Computed values

Measurements on PbI2 (P-3m1) find a band gap of 2.4 eV. We ran HSE06@PBE on 2H-PbI2 and found that its theoretical band gap is 2.79 eV.